First-principles data

With rMS-RPBEl, we obtain for Sc₂SiGe (Pm) (remark: doubtful: it includes the strain energy of another functional's geometry) a mixing energy relative to ScSi and ScGe in the Cmcm structure of 10.43 meV per atom.
With MACE-MPA-0 (machine-learned potential), we obtain for Sn₂NiFeV₂(110) surface (I4̄2d) (8.1 Å film) a specific surface energy of 1.41 J/m^2.
With DFT-HSE06, we obtain for SnNiNb (F4̄3m) an electronic DOS in a window of about ±0.4 eV centered on the Fermi energy of 0.762 states/eV per atom.
With DFT-PBEsol, we obtain for a Ti-on-W substitution (Ti_{W}) (next to 6 V and 2 W) in W₅V₃ (Im3̄m) (1 in 20) an electronic DOS in a window of about ±0.4 eV centered on the Fermi energy of 0.759 states/eV per atom.